Simulation summary

Crystal; Symmetry; Functional; Remark; Formation energy from the elements [eV/atom]
BeCd4Se5; R3m; TM; doubtful: it includes the strain energy of another functional's geometry; -0.49